Computed values

Q: What does HSE06 give for B2 CoSi?
A: The net spin moment is 0.48 Bohr magnetons per atom.

Q: What does mBEEF give for AcCuSeO₆ (P312, No. 149)?
A: The net spin moment is 0.22 Bohr magnetons per atom.

Q: What does HSE06 give for MnSn₂ (I4/mcm, No. 140)?
A: The net spin moment is 1.29 Bohr magnetons per atom.

Q: What does LDA give for L21 MnFe2Ga (Fm-3m) (remark: not the ground state)?
A: The net spin moment is 0.52 Bohr magnetons per atom.

Task: estimate the HISS result for TaVIr₂O₈ (Immm, No. 71).
Answer: net spin moment 0.00 Bohr magnetons per atom

Task: estimate the HISS result for MnCo₄Ga₃ (R-3m, No. 166) (-3.6% equibiaxial strain in (0001), other strain components zero).
Answer: net spin moment 1.37 Bohr magnetons per atom

Task: estimate the DD-RSH-CAM result for MnTiF₆ (Fm-3m, No. 225) (under uniaxial strain of -1% in the [111] direction).
Answer: net spin moment 0.62 Bohr magnetons per atom

Q: What does PBEsol give for ScCoMnGe₂ (F222, No. 22)?
A: The net spin moment is 0.58 Bohr magnetons per atom.

Task: estimate the LDA result for TiMnTe₄ (P-3m1, No. 164).
Answer: net spin moment 0.38 Bohr magnetons per atom

Task: estimate the PBEsol+SOC result for FeNi₂Ge (Fm-3m, No. 225).
Answer: net spin moment 0.79 Bohr magnetons per atom

Q: What does HSE06 give for TaTi₂N₃ (P6₃mc, No. 186) (lattice fixed to that of TaW₂N₃)?
A: The net spin moment is 0.20 Bohr magnetons per atom.

Q: What does r2SCAN give for Pt₈NiPd (P4/m, No. 83) ((001) in-plane biaxial strain of +0.8%) (remark: doubtful: the run may have ended in a false, metastable or unconverged electronic or spin state)?
A: The net spin moment is 0.30 Bohr magnetons per atom.

Q: What does vdW-DF-cx give for antiperovskite Co₄N?
A: The net spin moment is 1.22 Bohr magnetons per atom.

Q: What does WC give for CaCuF₆ (R-3, No. 148) ((0001) in-plane biaxial strain of -0.8%)?
A: The net spin moment is 0.12 Bohr magnetons per atom.

Task: estimate the LDA+U result for TlFeB₂O₆ (R-3, No. 148) (remark: not the ground state).
Answer: net spin moment 0.50 Bohr magnetons per atom

Task: estimate the LDA result for Ba2TiMnSe6 (P-3m1) (+0.75% biaxial strain in the (0001) plane) (remark: not the ground state).
Answer: net spin moment 0.28 Bohr magnetons per atom